DFT results

Within DFT (LDA), AlInGaPSb2(110) (No. 20) (17.2 Å thick film) is found to have an electron affinity of 3.9 eV.